Simulation summary

HSE06@PBE predicts that BeBrCl (Ima2) has a calculated minimum direct energy gap of 7.047 eV.